Computed values

PBEsol, of the electrons alone, at long wavelengths gives CdPbS₂ [R3̄m] an index of refraction (n) of 3.582 and a linear birefringence of 0.171.